First-principles data

At the scalar-relativistic PBE0 level, an isolated pair of neutral Cl and Hg atoms (lowest electronic state found, head-on collision, by centre-of-mass energy) (remark: not checked against measurements) shows an apsis of the collision at 1 eV of 1.916 Å, an apsis of the collision at 3 eV of 1.804 Å, an apsis of the collision at 10 eV of 1.605 Å, an apsis of the collision at 30 eV of 1.373 Å, an apsis of the collision at 100 eV of 1.091 Å and an apsis of the collision at 300 eV of 0.851 Å. According to scalar-relativistic ωB97M-V, the beryllium–arsenic neutral-atom pair in isolation (lowest electronic state found, head-on collision, by centre-of-mass energy) (remark: not checked against measurements) has an apsis of the collision at 1000 eV of 0.3124 Å and an apsis of the collision at 3000 eV of 0.1879 Å. According to scalar-relativistic ωB97M-V, the calcium–lutetium neutral-atom pair in isolation (lowest electronic state found, head-on collision, by centre-of-mass energy) (remark: not checked against measurements) has an apsis of the collision at 1000 eV of 0.602 Å and an apsis of the collision at 3000 eV of 0.4298 Å. According to scalar-relativistic LDA, the potassium–rhodium neutral-atom pair in isolation (lowest electronic state found, head-on collision, by centre-of-mass energy) (remark: not checked against measurements) has an apsis of the collision at 1 eV of 1.674 Å, an apsis of the collision at 3 eV of 1.600 Å, an apsis of the collision at 10 eV of 1.453 Å, an apsis of the collision at 30 eV of 1.261 Å, an apsis of the collision at 100 eV of 1.014 Å and an apsis of the collision at 300 eV of 0.800 Å. At the scalar-relativistic MP2 level, the neon–iridium neutral-atom pair in isolation (lowest electronic state found, head-on collision, by centre-of-mass energy) (remark: not checked against measurements; lacks spin-orbit coupling, which matters here; less sure, as one determinant describes the pair poorly) shows an apsis of the collision at 1 eV of 2.085 Å and an apsis of the collision at 100 eV of 0.962 Å. At the scalar-relativistic Hartree-Fock level, the cobalt–technetium neutral-atom pair in isolation (lowest electronic state found, head-on collision, by centre-of-mass energy) (remark: not checked against measurements) shows an apsis of the collision at 10 eV of 1.659 Å, an apsis of the collision at 30 eV of 1.296 Å, an apsis of the collision at 100 eV of 1.019 Å, an apsis of the collision at 300 eV of 0.802 Å, an apsis of the collision at 1000 eV of 0.601 Å and an apsis of the collision at 3000 eV of 0.423 Å. According to scalar-relativistic Hartree-Fock, the oxygen–rhenium neutral-atom pair in isolation (lowest electronic state found, head-on collision, by centre-of-mass energy) (remark: not checked against measurements; lacks spin-orbit coupling, which matters here) has an apsis of the collision at 1 eV of 1.457 Å, an apsis of the collision at 3 eV of 1.397 Å, an apsis of the collision at 10 eV of 1.251 Å, an apsis of the collision at 30 eV of 1.083 Å and an apsis of the collision at 100 eV of 0.871 Å. According to scalar-relativistic ωB97M-V, the rhodium–thallium neutral-atom pair in isolation (lowest electronic state found, head-on collision, by centre-of-mass energy) (remark: not checked against measurements) has an apsis of the collision at 300 eV of 0.998 Å, an apsis of the collision at 1000 eV of 0.750 Å and an apsis of the collision at 3000 eV of 0.551 Å. According to scalar-relativistic PBE0, the sodium–magnesium neutral-atom pair in isolation (lowest electronic state found, head-on collision, by centre-of-mass energy) (remark: not checked against measurements) has an apsis of the collision at 1 eV of 2.255 Å, an apsis of the collision at 3 eV of 1.856 Å, an apsis of the collision at 10 eV of 1.351 Å, an apsis of the collision at 30 eV of 1.043 Å, an apsis of the collision at 100 eV of 0.788 Å and an apsis of the collision at 300 eV of 0.541 Å. At the scalar-relativistic MP2 level, the zirconium–rhenium neutral-atom pair in isolation (lowest electronic state found, head-on collision, by centre-of-mass energy) (remark: not checked against measurements; lacks spin-orbit coupling, which matters here) shows an apsis of the collision at 100 eV of 1.152 Å. According to scalar-relativistic ωB97M-V, the fluorine–ruthenium neutral-atom pair in isolation (lowest electronic state found, head-on collision, by centre-of-mass energy) (remark: not checked against measurements) has an apsis of the collision at 1000 eV of 0.4613 Å and an apsis of the collision at 3000 eV of 0.3014 Å. According to scalar-relativistic MP2, an isolated pair of neutral Ca and As atoms (lowest electronic state found, head-on collision, by centre-of-mass energy) (remark: not checked against measurements) has an apsis of the collision at 1 eV of 2.094 Å, an apsis of the collision at 3 eV of 1.902 Å, an apsis of the collision at 10 eV of 1.614 Å, an apsis of the collision at 30 eV of 1.324 Å, an apsis of the collision at 100 eV of 1.032 Å and an apsis of the collision at 300 eV of 0.768 Å. At the scalar-relativistic ωB97M-V level, the phosphorus–palladium neutral-atom pair in isolation (lowest electronic state found, head-on collision, by centre-of-mass energy) (remark: not checked against measurements) shows an apsis of the collision at 1000 eV of 0.541 Å and an apsis of the collision at 3000 eV of 0.3696 Å. At the scalar-relativistic CCSD(T) level, an isolated pair of neutral As and Y atoms (lowest electronic state found, head-on collision, by centre-of-mass energy) (remark: not checked against measurements) shows an apsis of the collision at 3000 eV of 0.4369 Å. At the scalar-relativistic PBE0 level, an isolated pair of neutral N and Ti atoms (lowest electronic state found, head-on collision, by centre-of-mass energy) (remark: not checked against measurements) shows an apsis of the collision at 1000 eV of 0.3444 Å and an apsis of the collision at 3000 eV of 0.2117 Å. At the scalar-relativistic r2SCAN level, the yttrium–indium neutral-atom pair in isolation (lowest electronic state found, head-on collision, by centre-of-mass energy) (remark: not checked against measurements) shows an apsis of the collision at 1000 eV of 0.692 Å and an apsis of the collision at 3000 eV of 0.4871 Å.